Simulation summary

## C [Fd-3m], Ge–Mg complex (GeC–MgC), charge +1, spin 1/2, about Cs symmetry, nucleus: C with 4 C at 1.49 to 1.54 Å, 2.42 Å from the atom with the most spin
DD-PBE0 on HSE06 geometries results
isotropic ¹³C hyperfine coupling a: 5.51 MHz
axial ¹³C hyperfine coupling b (A∥ = a + 2b): 2.43 MHz
net spin on the atom (in its Voronoi cell): 0.016 electrons

## 3C-SiC, Al–B complex (AlSi–BC), 3C polytype, charge -1, spin 1/2, about C3v symmetry, nucleus: C with 4 Si at 1.88 to 1.89 Å, 6.31 Å from the atom with the most spin, mean of 3 alike
HSE06 results
isotropic ¹³C hyperfine coupling a: 2.91 MHz
axial ¹³C hyperfine coupling b (A∥ = a + 2b): 0.85 MHz
net spin on the atom (in its Voronoi cell): 0.007 electrons
net s spin on the atom (in its PAW sphere): 0.001 electrons
net p spin on the atom (in its PAW sphere): 0.004 electrons